| Compound | Space group | System | Functional | Remark | Result |
|---|---|---|---|---|---|
| 4 layers of GaSe stacked AbbA BccB CbbC BccB (anion sites in capitals) | - | stacking written from the bottom layer up, anion sites capitalized | DFT-LDA | not checked against measurements | calculated energy gap 1.21 eV |
| free sheet of graphene | - | one impact of a neutral 25 eV Ne atom, incident along the normal, aimed at a point 0.1 Å from the highest C atom, on a line that passes 0.10 Å from C at the top and 1.36 Å from C at the top, slab at 0 K, depths below the host's highest atom, negative above it | r²SCAN molecular dynamics | one trajectory, not a mean | nearest-neighbor distance dNN of the projectile at 0.8 fs 2.92 Å; nearest-neighbor distance dNN of the projectile at 5 fs 2.28 Å; nearest-neighbor distance dNN of the projectile at 9.3 fs 1.66 Å; nearest-neighbor distance dNN of the projectile at 14.7 fs 1.18 Å; nearest-neighbor distance dNN of the projectile at 15.8 fs 1.18 Å; nearest-neighbor distance dNN of the projectile at 35.3 fs 2.70 Å |
| monoclinic ZrO2 | - | titanium-silicon pair (Ti_Zr–Si_Zr), charge -1, spin 1/2, about C1 symmetry, nucleus: O with 1 Si at 1.65 Å, 1 Ti at 2.03 Å and 1 Zr at 2.10 Å, 2.03 Å from the atom with the most spin | DD-PBE0 on HSE06 geometries | - | ¹⁷O isotropic hyperfine coupling constant 2.60 MHz; ¹⁷O anisotropic HFCC A_aniso (A∥ = A_iso + 2A_aniso) -1.05 MHz; ¹⁷O quadrupolar coupling constant CQ 1.99 MHz; spin density integrated over the atom's Voronoi cell 0.007 electrons |
| β-Si3N4 | P63/m | B on Si's site next to Hf on Si's site, in its lowest form at each charge | r²SCAN | not checked against measurements | trap level Et − Ev (0/1-) 0.42 eV; linear pressure coefficient of ε(0/-1) − E_VBM 4 meV/GPa; pressure dependence of the (0/-1) level depth below EC, d(EC − ET)/dP 11 meV/GPa |
| aqueous Si-Si bond oxidation reaction Si(SiH3)F2-SiH3 + H2O2 (cluster model of silicon) | - | 1 mol/L etchant, direct one-step oxidation, no extra explicit H2O | ωB97M-V/SMD//B3LYP-D4 | this method missed its lab check | ΔG(separated reactants → reactant complex) at 25 °C 23.7 kJ mol⁻¹; Gibbs free energy of the product complex relative to the separated reactants at 25 °C -536.7 kJ mol⁻¹ |
| α-Al2O3 | - | vacancy-zinc pair (Vac_Al–Zn_Al), charge -1, spin 3/2, about C1 symmetry, nucleus: O with 2 Al at 1.85 to 1.91 Å and 1 Zn at 2.14 Å, 3.12 Å from the atom with the most spin | PBEsol on HSE06 geometries | the ground state is unsure | ¹⁷O isotropic hyperfine coupling constant -9.76 MHz; ¹⁷O anisotropic HFCC A_aniso (A∥ = A_iso + 2A_aniso) -24.4 MHz; ¹⁷O quadrupolar coupling constant CQ -8.42 MHz; spin density integrated over the atom's Voronoi cell 0.632 electrons |
| α-cristobalite SiO2(101) (Si-H density 4.9 nm⁻²) | - | O atom (in HO2; bonded to O, and to Si of the surface) of reacted O2 (turned into HO2 (with H from the slab, on Si)), at a coverage of 0.61/nm² | HSE06 ΔSCF on r²SCAN+rVV10 geometries | not checked against measurements; other products may be lower; less sure, as electrons probably drifted into a level that the hole pulls down | ΔEB(O 1s) relative to O bound to 2 H in H2O(g) -0.84 eV |
| reaction 10/3 Al(CH3CH(CH2)CH3)3(g) + RuCl4(g) → RuAl2(s) + 4/3 AlCl3(g) + 10 CH3C(CH2)CH3(g) + 5 H2(g) | - | - | ωB97M(2) with measured sublimation enthalpies and rev-vdW-DF2's formation energy of the solid | the same calculation in ωB97M-V missed its lab check | enthalpy change of the reaction at 298 K -1.96 eV |
| tetragonal BaTiO3 | P4mm | Sr on Ba's site | DD-RSH-CAM | the perfect host is probably unstable at 0 K; this charge state isn't settled | nearest-neighbor Sr-O distance (charge state +2) 2.51 Å; Sr off-site displacement, q = +2 0.18 Å |
| Al4Sb3As | P-43m | H on Sb's site, an ordered alloy | r²SCAN+rVV10 with HSE06 band edges | - | E_ZPL (electron capture, initial charge +2) 0.96 eV; Franck–Condon shift for electron capture at charge +2 0.47 eV; mean phonon energy ħω for electron capture at q = +2 19 meV; lower limit of the Huang-Rhys parameter for electron capture at q = +2 25.4; classical activation energy for non-radiative electron capture by a centre of charge +2 0.12 eV; emission FWHM at 300 K for electron capture in charge state +2 0.38 eV |
| amorphous mixed oxide of indium, gallium and zinc in the atomic proportions 2:1:1 | - | O atom (bonded to 2 In and 1 Ga; 3.89 Å from the defect) at an O vacancy with one H 2.6 Å away (charge -1; as H on metal; the missing O was bonded to 3 In; the metals nearest to the vacant site are In at 1.7 Å, In at 1.8 Å, In at 2.3 Å, In at 3.1 Å and Ga at 3.4 Å) | HSE06 on r²SCAN geometries | such values missed their lab check; a learned potential made the glass; it may ionize in a larger cell; metals trap two of the electrons, and in HSE06 such forms are almost never as stable as charge +1 | ¹⁷O quadrupole coupling constant (C_Q) 3.97 MHz |
| amorphous GaZnO_x (Ga/Zn = 1/2) | - | H atom (of a hydroxyl; nearest O at 0.980 and 2.31 Å; its O has Ga at 1.91 Å (which has 4 O), Zn at 2.06 Å (4 O), Zn at 2.15 Å (4 O)) at interstitial H (charge -1; as a hydroxyl; nearest metals Ga at 2.4 Å, Zn at 2.4 Å, Zn at 2.5 Å, Zn at 2.6 Å and Zn at 2.7 Å) | r²SCAN | such values missed their lab check, which had only other elements; a learned potential made the glass; metals trap two of the electrons, and in HSE06 such forms are almost never as stable as charge +1 | nuclear quadrupole coupling constant C_Q of ²H 0.255 MHz; quadrupolar asymmetry parameter ηQ 0.06 |
| N_O near the a-HfO2/a-InGaZn4O7 interface | - | 4.0 Å from interface 2 in a-InGaZn4O7, coordinated by 1 Ga and 2 Zn | HSE | one site in one model; a metastable level; the glass itself may hold the carrier; not converged with the cell's size; this method missed its lab check | thermodynamic transition level ε(+2/+1) relative to the valence band maximum of amorphous HfO2 2.22 eV; trap depth below the conduction band of amorphous HfO2, +2/+1 transition 3.34 eV |
| polar Pca2_1 Hf0.5Zr0.5O2(001) slab between two RuAl(110) electrodes held at the same potential | - | 8 cation planes thick, ordered alloy, CsCl-type RuAl strained to fit the film, abrupt single-domain model, polarization counted from cubic fluorite, with 1/2 O removed for each outermost cation at its top interface | PBEsol on r²SCAN+rVV10 geometries | not checked against measurements | difference in average electron barrier height of the two interfaces (polarization up minus down) 0.05 eV; energy asymmetry between the polar states, E(Pup) − E(P_down) 0.11 J/m^2 |
| wurtzite GaN | P63mc | Al on Ga's site next to Li on Ga's site, net spin 1 μB at charge -1 and 0 μB at charge -2 | r²SCAN + one-dimensional multiphonon theory with HSE06 coupling | such values missed their lab check badly, and real capture can be far faster | direct NMP electron capture cross section, 300 K, charge state -1 2e-22 cm² |
| SiI3 adsorbed on the Si-terminated (10-11) surface of hexagonal MoSi2 | - | - | rev-vdW-DF2 | the surface itself rearranges; an adsorbate has partly split | Bader net charge Q_ads -0.45 e; adsorbate-induced work function change, one adsorbate per 1.07 nm² -0.31 eV; highest unscaled harmonic adsorbate frequency ω_max 355 cm^-1 |
| bare monoclinic HfO2(-111) | - | reaction N2H4 → NHNH2* + H* (dissociative adsorption), in-plane supercell area of 1.31 nm² | rev-vdW-DF2//r²SCAN+rVV10 | not checked against measurements | reactant Ead (negative for exothermic adsorption) -1.94 eV; ΔE_rxn (separated reactants → product) -1.06 eV; ΔE from the isolated reactants to the product at the lowest-energy site found -1.72 eV |
| Si(001)-2×1 surface without adsorbates | - | band of the antisymmetric Sn-H stretch of SnH2 bonded to Ge (one mode per cell) at the reacting site after the step SnH4(g) → SnH3* + H* (at neighbouring atoms of two dimers in one row (bare Si and bare Ge)), in-plane cell area of 2.4 nm² | GGA-PBEsol | not checked against measurements; the product may have lower forms; rough, from few k-points | infrared band strength per cell, summed over the two in-plane axes 280 km/mol |
| reaction AlCl3* → AlCl2* + Cl* on Al-terminated RuAl(100) precovered with 1.9 tmm per nm² | - | 1.07 nm² cell, tmm: trimethylenemethane | harmonic transition-state theory on RPBE//rev-vdW-DF2 | the saddle has no imaginary mode on a rigid slab; the saddle is mainly another motion than the bond's breaking; may be too fast, as any rise to the separated fragments isn't counted | log10 of the forward rate constant in s⁻¹ at 200 °C -0.5; log10 of the forward rate constant in s⁻¹ at 300 °C 1.8; log10 of the forward rate constant in s⁻¹ at 400 °C 3.4; log10 of the reactive sticking coefficient at 300 °C, neglecting site blocking by the layer -4.4 |
| near-interface Ge dangling-bond defect backed by one Ge and two O in GeO2 on Ge(001) (model 2) | - | 1.1 Å into the amorphous GeO2 from interface 1, total charge 0, reaction: Ge-H + H′2 → Ge-H′ + HH′ | r²SCAN+rVV10 | one path at one site in one model; not checked against measurements | forward activation energy 2.72 eV; Ea,rev 2.25 eV; energy change of the reaction (products minus reactants) 0.47 eV |
| SiO2/Si3N4 | - | added As atom (bonded to 1 O at 1.80 Å and 2 N at 1.81 to 2.04 Å; 0.4 Å into the amorphous Si3N4 from the interface) at a Si dangling bond (backed by two N and one O) with As in place of the Si (charge 0; 0.4 Å into the amorphous Si3N4 from the interface) in a stack | HSE | one small model of the interface | ground-state IAO charge of As 1.13 e |
| N-doped Pca2₁ ZrO2 with N substituting on 3.12% of the anion sublattice and compensating O vacancies on 1.56% of O sites | - | coherent with the polar phase's (111) plane at 0% biaxial strain, in its own energetically preferred orientation, Zr32O61N2 simulation cell | r²SCAN | not checked against measurements | relative energy with respect to the ferroelectric Pca2_1 film 0.0 meV per formula unit |
| uncovered TiN(100) substrate | - | one impact of a neutral 25 eV H atom, normal incidence, impact line 1.08 Å from a top N atom and 1.12 Å from a Ti atom 0.2 Å below the top, slab at 0 K | r²SCAN molecular dynamics | the slab is thin for this impact; one trajectory, not a mean; leaves out the loss to the electrons, which may be larger | maximum depth d_max of H below the topmost host atom (negative above it) 7.55 Å |
| ZB Al0.75Sc0.25N containing 4.17% calcium and 4.17% silicon (cation basis) | - | zero stress, one Al32Sc12Si2Ca2N48 special quasirandom structure (SQS) | r²SCAN+rVV10 | - | ECN(Si) 4.0; average bond length lav of Si 1.790 Å; ECN(N) 3.7; average bond length lav of N 1.934 Å |